Computed values

Task: estimate the DD-r2SCAN result for interstitial F in zinc-blende SiGe in F-43m (an ordered alloy, in its lowest form at each charge) (remark: the same atoms are lower as another defect; not checked against measurements).
Answer: lowest principal value of the elastic dipole (positive if it expands the crystal) (charge +1, Fermi level at the valence band top) 4.3 eV, middle principal value of the elastic dipole (positive if it expands the crystal) (charge +1, Fermi level at the valence band top) 4.3 eV and highest principal value of the elastic dipole (positive if it expands the crystal) (charge +1, Fermi level at the valence band top) 17.5 eV

Task: estimate the r2SCAN meta-GGA result for Sb on As's site next to a vacancy of As in CuAu-I ordered InGaAs2 in P-4m2 (an ordered alloy, in the lowest form on its migration path) (remark: a rival form or path lies close; not checked against measurements).
Answer: lowest principal value of the elastic dipole (positive if it expands the crystal) (charge +1, Fermi level at the valence band top) -6.0 eV, middle principal value of the elastic dipole (positive if it expands the crystal) (charge +1, Fermi level at the valence band top) 1.2 eV and highest principal value of the elastic dipole (positive if it expands the crystal) (charge +1, Fermi level at the valence band top) 8.8 eV

Q: What does r2SCAN meta-GGA give for the tungsten–vacancy pair in gold in Fm-3m, cubic (in the lowest-lying minimum on its diffusion path) (remark: the same calculation in PBEsol missed its lab check)?
A: The lowest principal value of the elastic dipole (positive if it expands the crystal) is -8.8 eV, the middle principal value of the elastic dipole (positive if it expands the crystal) is -8.1 eV and the highest principal value of the elastic dipole (positive if it expands the crystal) is -8.1 eV.

Task: estimate the r2SCAN meta-GGA result for Ir on Zr's site in monoclinic ZrO2 in P21/c (in its lowest form at each charge) (remark: not checked against measurements).
Answer: lowest principal value of the elastic dipole (positive if it expands the crystal) (charge -1, Fermi level at the valence band top) -7.2 eV, middle principal value of the elastic dipole (positive if it expands the crystal) (charge -1, Fermi level at the valence band top) 0.8 eV and highest principal value of the elastic dipole (positive if it expands the crystal) (charge -1, Fermi level at the valence band top) 6.1 eV

Task: estimate the r2SCAN meta-GGA result for Ti on Hf's site next to interstitial H in HfZrO4 in Pc (an ordered alloy, in its lowest form at each charge) (remark: not checked against measurements).
Answer: lowest principal value of the elastic dipole (positive if it expands the crystal) (charge +1, Fermi level at the valence band top) -7.9 eV, middle principal value of the elastic dipole (positive if it expands the crystal) (charge +1, Fermi level at the valence band top) -4.3 eV and highest principal value of the elastic dipole (positive if it expands the crystal) (charge +1, Fermi level at the valence band top) -1.5 eV

Q: What does HSE06 hybrid DFT give for boron replacing gallium next to a missing gallium atom in α-gallium(III) nitride (in the lowest-lying minimum on its diffusion path) (remark: a rival form or path lies close; not checked against measurements)?
A: The lowest principal value of the elastic dipole (positive if it expands the crystal) (charge -3, Fermi level at the valence band top) is -14.8 eV, the middle principal value of the elastic dipole (positive if it expands the crystal) (charge -3, Fermi level at the valence band top) is -8.2 eV and the highest principal value of the elastic dipole (positive if it expands the crystal) (charge -3, Fermi level at the valence band top) is -7.4 eV.

Q: What does DD-r2SCAN give for a substitutional aluminum atom next to a substitutional boron atom in carbon in Fd-3m, cubic (most stable configuration of each charge state)?
A: The lowest principal value of the elastic dipole (positive if it expands the crystal) (charge 0) is 19.1 eV, the middle principal value of the elastic dipole (positive if it expands the crystal) (charge 0) is 37.7 eV and the highest principal value of the elastic dipole (positive if it expands the crystal) (charge 0) is 37.7 eV.

Q: What does r2SCAN meta-GGA give for a platinum interstitial in β-trisilicon tetranitride (in the lowest-lying minimum on its diffusion path) (remark: not checked against measurements)?
A: The lowest principal value of the elastic dipole (positive if it expands the crystal) (charge 0) is 4.7 eV, the middle principal value of the elastic dipole (positive if it expands the crystal) (charge 0) is 4.7 eV and the highest principal value of the elastic dipole (positive if it expands the crystal) (charge 0) is 8.4 eV.

Task: estimate the DD-r2SCAN result for technetium replacing indium in cubic indium sesquioxide (most stable configuration of each charge state) (remark: the supercell may bias an open shell's anisotropy; not checked against measurements).
Answer: lowest principal value of the elastic dipole (positive if it expands the crystal) (charge +2, Fermi level at the valence band top) -4.7 eV, middle principal value of the elastic dipole (positive if it expands the crystal) (charge +2, Fermi level at the valence band top) -4.2 eV and highest principal value of the elastic dipole (positive if it expands the crystal) (charge +2, Fermi level at the valence band top) -3.9 eV

Task: estimate the DD-r2SCAN result for a vacancy of Al in wurtzite AlN in P63mc (in its lowest form at each charge) (remark: not checked against measurements).
Answer: lowest principal value of the elastic dipole (positive if it expands the crystal) (charge -3, Fermi level at the valence band top) -13.1 eV, middle principal value of the elastic dipole (positive if it expands the crystal) (charge -3, Fermi level at the valence band top) 23.3 eV and highest principal value of the elastic dipole (positive if it expands the crystal) (charge -3, Fermi level at the valence band top) 23.3 eV

Task: estimate the HSE06 hybrid DFT result for the gallium self-interstitial in indium gallium zinc oxide in P2/m, monoclinic (cation-ordered supercell, global-minimum configuration found per charge state) (remark: the same atoms are lower as another defect; not checked against measurements).
Answer: lowest principal value of the elastic dipole (positive if it expands the crystal) (charge +1, Fermi level at the valence band top) 17.4 eV, middle principal value of the elastic dipole (positive if it expands the crystal) (charge +1, Fermi level at the valence band top) 19.1 eV and highest principal value of the elastic dipole (positive if it expands the crystal) (charge +1, Fermi level at the valence band top) 36.2 eV

Task: estimate the r2SCAN meta-GGA result for fluorine replacing oxygen next to a missing oxygen atom in α-quartz silicon dioxide (most stable configuration of each charge state) (remark: not checked against measurements).
Answer: lowest principal value of the elastic dipole (positive if it expands the crystal) (charge +1, Fermi level at the valence band top) -9.8 eV, middle principal value of the elastic dipole (positive if it expands the crystal) (charge +1, Fermi level at the valence band top) -0.2 eV and highest principal value of the elastic dipole (positive if it expands the crystal) (charge +1, Fermi level at the valence band top) 0.9 eV

Q: What does DD-r2SCAN give for Cu on Sn's site in rutile SnO2 in P42/mnm (in its lowest form at each charge) (remark: the supercell may bias an open shell's anisotropy; not checked against measurements)?
A: The lowest principal value of the elastic dipole (positive if it expands the crystal) (charge -1, Fermi level at the valence band top) is -9.4 eV, the middle principal value of the elastic dipole (positive if it expands the crystal) (charge -1, Fermi level at the valence band top) is -6.5 eV and the highest principal value of the elastic dipole (positive if it expands the crystal) (charge -1, Fermi level at the valence band top) is -5.7 eV.

Task: estimate the RPBE result for Mn on Ti's site next to a vacancy of Ti in C54 TiSi2 in Fddd (in the lowest form on its migration path) (remark: a rival form or path lies close; not checked against measurements).
Answer: lowest principal value of the elastic dipole (positive if it expands the crystal) -13.7 eV, middle principal value of the elastic dipole (positive if it expands the crystal) -11.5 eV and highest principal value of the elastic dipole (positive if it expands the crystal) -7.9 eV

Q: What does r2SCAN meta-GGA give for zinc replacing aluminum in sapphire (aluminium oxide) (most stable configuration of each charge state) (remark: the supercell may bias an open shell's anisotropy; not checked against measurements)?
A: The lowest principal value of the elastic dipole (positive if it expands the crystal) (charge 0) is 4.3 eV, the middle principal value of the elastic dipole (positive if it expands the crystal) (charge 0) is 7.5 eV and the highest principal value of the elastic dipole (positive if it expands the crystal) (charge 0) is 8.7 eV.

Task: estimate the r2SCAN meta-GGA result for nitrogen replacing carbon next to a missing silicon atom in 4H-carborundum in P63mc, hexagonal (most stable configuration of each charge state) (remark: not checked against measurements).
Answer: lowest principal value of the elastic dipole (positive if it expands the crystal) (charge -1, Fermi level at the valence band top) -3.8 eV, middle principal value of the elastic dipole (positive if it expands the crystal) (charge -1, Fermi level at the valence band top) -1.0 eV and highest principal value of the elastic dipole (positive if it expands the crystal) (charge -1, Fermi level at the valence band top) 5.2 eV

Task: estimate the DD-r2SCAN result for N on O's site next to interstitial Li in monoclinic HfO2 in P21/c (in its lowest form at each charge) (remark: not checked against measurements).
Answer: lowest principal value of the elastic dipole (positive if it expands the crystal) (charge 0) -0.2 eV, middle principal value of the elastic dipole (positive if it expands the crystal) (charge 0) 3.6 eV and highest principal value of the elastic dipole (positive if it expands the crystal) (charge 0) 11.3 eV

Q: What does DD-r2SCAN give for B on Si's site next to Ga on Si's site in diamond cubic Si in Fd-3m (in its lowest form at each charge) (remark: the pair may not be bound)?
A: The lowest principal value of the elastic dipole (positive if it expands the crystal) (charge -2, Fermi level at the valence band top) is -9.2 eV, the middle principal value of the elastic dipole (positive if it expands the crystal) (charge -2, Fermi level at the valence band top) is -9.2 eV and the highest principal value of the elastic dipole (positive if it expands the crystal) (charge -2, Fermi level at the valence band top) is -8.6 eV.

Q: What does DFT (PBEsol) give for carbon replacing oxygen next to a missing oxygen atom in β-gallia (in the lowest-lying minimum on its diffusion path) (remark: a rival form or path lies close; not checked against measurements)?
A: The lowest principal value of the elastic dipole (positive if it expands the crystal) (charge 0) is 8.2 eV, the middle principal value of the elastic dipole (positive if it expands the crystal) (charge 0) is 9.1 eV and the highest principal value of the elastic dipole (positive if it expands the crystal) (charge 0) is 12.0 eV.

Task: estimate the DD-r2SCAN result for a hydrogen interstitial next to a hydrogen interstitial in cuprite (dicopper oxide) (most stable configuration of each charge state) (remark: the supercell may bias an open shell's anisotropy; not checked against measurements).
Answer: lowest principal value of the elastic dipole (positive if it expands the crystal) (charge +1, Fermi level at the valence band top) 9.1 eV, middle principal value of the elastic dipole (positive if it expands the crystal) (charge +1, Fermi level at the valence band top) 9.6 eV and highest principal value of the elastic dipole (positive if it expands the crystal) (charge +1, Fermi level at the valence band top) 11.5 eV

Task: estimate the r2SCAN meta-GGA result for Sn on Co's site in B20 CoSi in P213 (remark: not checked against measurements).
Answer: lowest principal value of the elastic dipole (positive if it expands the crystal) 21.8 eV, middle principal value of the elastic dipole (positive if it expands the crystal) 21.8 eV and highest principal value of the elastic dipole (positive if it expands the crystal) 27.2 eV

Task: estimate the r2SCAN meta-GGA result for nickel replacing lanthanum in A-type lanthanum(III) oxide (most stable configuration of each charge state) (remark: the supercell may bias an open shell's anisotropy; not checked against measurements).
Answer: lowest principal value of the elastic dipole (positive if it expands the crystal) (charge 0) -8.8 eV, middle principal value of the elastic dipole (positive if it expands the crystal) (charge 0) -8.8 eV and highest principal value of the elastic dipole (positive if it expands the crystal) (charge 0) 0.6 eV

Q: What does HSE06 hybrid DFT give for copper replacing zinc in zinc blende ZnS in F-43m, cubic (most stable configuration of each charge state) (remark: not checked against measurements)?
A: The lowest principal value of the elastic dipole (positive if it expands the crystal) (charge 0) is -3.3 eV, the middle principal value of the elastic dipole (positive if it expands the crystal) (charge 0) is -0.2 eV and the highest principal value of the elastic dipole (positive if it expands the crystal) (charge 0) is -0.2 eV.

Q: What does DFT (PBEsol) give for Ti on Ga's site next to a vacancy of Ga in zinc-blende GaAs in F-43m (in the lowest form on its migration path) (remark: a rival form or path lies close; the same calculation in r2SCAN missed its lab check)?
A: The lowest principal value of the elastic dipole (positive if it expands the crystal) (charge -2, Fermi level at the valence band top) is -8.0 eV, the middle principal value of the elastic dipole (positive if it expands the crystal) (charge -2, Fermi level at the valence band top) is -6.5 eV and the highest principal value of the elastic dipole (positive if it expands the crystal) (charge -2, Fermi level at the valence band top) is -5.9 eV.